Computed values

According to LDA on r2SCAN geometries, 1/2[11̄0](111) slip in BN (boron nitride) in F4̄3m (glide set) (remark: not checked against measurements) has an unstable stacking energy, atoms relaxed only perpendicular to the fault plane of 12253 mJ/m². At the HSE06-D3(BJ)//r2SCAN+rVV10 level, the reaction O-[C6H11]* + Hf(NMe2)4 → O-Hf(NMe2)3* + [C6H11]NMe2 (Hf(NMe2)4 = tetrakis(dimethylamido)hafnium) at a full inhibitor layer of 3-hexyne (bound by hexyne + H* → C6H11*; 2.5 per nm²), less one molecule per cell, on a-HfO₂ with a surface OH coverage of 6.7 per nm² (1.19 nm² periodic slab model) (remark: not checked against measurements; one patch of a glass that a learned potential made; the separated products may be too high) shows a reaction energy to the fully separated products, referenced to the separated reactants of -1.07 eV. According to r2SCAN, Ag on the Al site (Ag_Al) in alpha-alumina (global-minimum configuration found for each charge state) (remark: not checked against measurements) has a relaxation volume in charge state 0 of 9.5 Å^3. At the scalar-relativistic LDA level, an isolated neutral Ag–Au atom pair (lowest-lying state found, measured from the free-atom dissociation limit) (remark: not checked against measurements) shows an interaction potential at an internuclear distance of 0.9 Å of 460.1 eV, an interaction potential at an internuclear distance of 1 Å of 291.1 eV, an interaction potential at an internuclear distance of 1.1 Å of 187.2 eV, an interaction potential at an internuclear distance of 1.2 Å of 121.1 eV, an interaction potential at an internuclear distance of 1.3 Å of 77.66 eV and an interaction potential at an internuclear distance of 1.4 Å of 49.53 eV. At the HSE06 level, amorphous indium tungsten oxide with In:W = 5:1 (remark: a learned potential made the glass; not checked against measurements; this method's gaps are too narrow, to judge by measurements on In-Ga-Zn oxides; larger cells give narrower gaps) shows a calculated band gap with tail states of 2.80 eV. At the HSE06 + Boltzmann transport with a constant relaxation time level, nisbite (nickel diantimonide) (r²SCAN geometry, c < a < b setting) (remark: the same calculation in r2SCAN missed its lab check on Hall coefficients for a constant mean free path; the mean Hall coefficient's sign depends on the scattering that is assumed) shows an ordinary Hall coefficient R0 at 295 K in a weak field parallel to a (negative for electron-like carriers) of 1.42 ×10⁻¹⁰ m³/C, an ordinary RH at 295 K (H ∥ b, low-field limit, negative if electron-like) of 2.81 ×10⁻¹⁰ m³/C, a low-field ordinary RH (295 K, H ∥ c) of -1.09 ×10⁻¹⁰ m³/C and a 295 K ordinary Hall coeff. (low field, avg. over directions, − for electrons, + for holes) of 1.05 ×10⁻¹⁰ m³/C. According to HSE06//r2SCAN+rVV10, a rearranged form of amorphous InGaZnO4 with OH, after replacing 6.9 OH per nm² by Cl (1.16 nm² cell) (remark: a rebuilt layer, which a real surface needn't reach; one patch of a glass that a learned potential made) has a highest occupied energy level in the top half of the slab with respect to vacuum of -8.45 eV and a conduction band minimum of the slab's upper half relative to vacuum of -5.48 eV. At the HSE06 on r2SCAN geometries level, F-43m 3C-SiC with B impurities filling 6.25% of the C sites (N_B = 3.0×10²¹ cm⁻³) (non-SOC calculation, ordered array of neutral impurities, host at its undoped r2SCAN lattice constants) (remark: not checked against measurements) shows a number of free holes per dopant atom of 1 and a calculated undoped band-gap energy Eg0 of 2.223 eV. At the r2SCAN+rVV10 level, an MFM capacitor at 0 V (ferroelectric: tetragonal P4mm KNbO₃ (001), both electrodes: Al (001)) (16 cation planes thick, ending in NbO2 below and KO above, fcc Al strained to fit the film, abrupt single-domain model, polarized toward the top interface) (remark: not checked against measurements; an electrode reconstructed; carriers spilled into the film in r2SCAN+rVV10, so barriers and fields reflect a pinned band edge, not the interface) shows an out-of-plane polarization of the mid-film structure, evaluated at zero field of 29.9 μC/cm². According to LAK ΔSCF on r2SCAN geometries, the nearest metal to an H on metal at an O vacancy holding one H (charge -1; with two electrons trapped on metals) in a-InZnO (In:Zn = 1:3) (remark: not checked against measurements; a learned potential made the glass; most sites may ionize in a larger cell; some sites include a lasting rearrangement of the glass; most sites are probably less stable than at charge +1) has a 1-sigma scatter of the Zn 2p core-electron binding energy shift (ΔCEBE) across 8 sites where the atom concerned is zinc of 0.29 eV. At the RPBE level, O vacancy in the vicinity of the a-InGaZnO₄/a-SiO₂ interface (model no. 2) (1.8 Å into the amorphous SiO2 from interface 1, total charge 0, reaction: Si-Si + NH3 → Si-NH2 + H-Si) (remark: one path at one site in one model; may include a change elsewhere in the stack; not checked against measurements) shows a ΔE = E_final − E_initial of -1.20 eV. At the RPBE + harmonic transition-state theory on rescaled rev-vdW-DF2 geometries and vibrations level, outward diffusion of Cl at the Al-terminated RuAl(100) surface (1.4 Cl atoms/nm², from its most stable site up to 2.15 Å deep to that on the surface) (remark: not checked against measurements; a host atom moved far off its site; a lower route may have been missed; the saddle leads to a state with a displaced host atom) shows a decimal logarithm of the rate constant k in reciprocal seconds at 200 °C of 5.7, a decimal logarithm of the rate constant k in reciprocal seconds at 300 °C of 6.9 and a decimal logarithm of the rate constant k in reciprocal seconds at 400 °C of 7.8. According to DD-RSH-CAM, Cl on the Se site (Cl_Se) in 2H-molybdenum diselenide in P6₃/mmc (remark: not converged with the cell's size; this method missed its lab check) has a transition level ε(1+/0) measured from the VBM of 0.89 eV and a transition level ε(1+/0) measured down from the CBM of 0.49 eV. At the PBE0-D3(BJ)//ωB97X-D3(BJ) level, the reactant complex of the gas-phase oxidative addition Ir(acac)(CO) + NH3 → IrH(acac)(NH2)(CO) (singlet; acac: acetylacetonate) (remark: not checked against measurements) shows a relative enthalpy ΔH at 298 K (isolated reactants taken as zero) of -200.3 kJ/mol. According to LAK on r2SCAN geometries, an O atom (bonded to 1 In and 3 Zn at 1.89 to 2.22 Å) in amorphous 1:3:6 indium-gallium-zinc oxide (defect-free, melt-quenched sample 3) (remark: such values missed their lab check; a learned potential made the glass) has a NQCC C_Q for ¹⁷O of 1.86 MHz. According to optB88-vdW//r2SCAN+rVV10, HfCl4 adsorbed on a full inhibitor layer of trichloro(propyl)silane (bound by Si(nPr)Cl3 + H* → SiC3H7Cl2* + HCl; 2.6 per nm²) on amorphous Si₃N₄ with 4.3×10¹⁴ cm⁻² NH₂ and 4.3×10¹⁴ cm⁻² NH (1.16 nm² periodic slab model) (remark: not checked against measurements; one patch of a glass that a learned potential made; the slab has a lower form) has a non-dissociative adsorption energy (negative if bound) of -0.81 eV.